Calculated properties

[DFT (r2SCAN)] ordered ScGa0.2Al0.8 [#123]: first-neighbor distance r(Sc–Ga) = 2.89 Å, first-neighbor distance r(Sc–Al) = 2.91 Å
[DFT (r2SCAN)] CdAuO2 [P-1]: electric field gradient (EFG) V_zz at cadmium nuclei = -10.1 ×10²¹ V/m², electric field gradient asymmetry η at the cadmium nucleus = 0.80
[r2SCAN+U] Sr2LuUO6 [#225]: formation energy from the elements = -3.5 eV per atom
[r2SCAN+rVV10] C24H28B2N16O2Sr [#2]: electron effective mass m_e* at 9° from the (001) normal = 4.7 m_e, m_e* at 12° from the (010) plane normal = 9.5 m_e, electron mass 12° off the a-axis = 13 m_e